Simulation summary

Q: What does DFT-HSE06 give for Gd3RhZn2 (P4/mmm)?
A: The formation energy is -0.5 eV/atom.